Computed values

Crystal	Case	Method	Remark	Result
clean Ru(0001)	inhibitor layer of HCOOH (bound by HCOOH → CHO2* + ½ H2), 1.57 nm² cell	optB88-vdW//r²SCAN+rVV10	r2SCAN+rVV10 missed its lab check on layers' densities and losses	reaction energy per added molecule (from 0 to 0.6 per nm²) -1.38 eV; reaction energy per added molecule (from 0.6 to 1.3 per nm²) -1.44 eV; reaction energy per added molecule (from 1.3 to 2.5 per nm²) -1.51 eV; reaction energy per added molecule (from 2.5 to 3.2 per nm²) -1.46 eV; reaction energy per added molecule (from 3.2 to 4.4 per nm²) -1.48 eV; reaction energy per added molecule (from 4.4 to 5.1 per nm²) -1.56 eV
splitting of chemisorbed SiH3F into adsorbed SiH3 and a fluorine adatom on Si-terminated Mo3Si(110)	-	RPBE//rev-vdW-DF2	not checked against measurements	reaction energy (each species adsorbed separately) 0.28 eV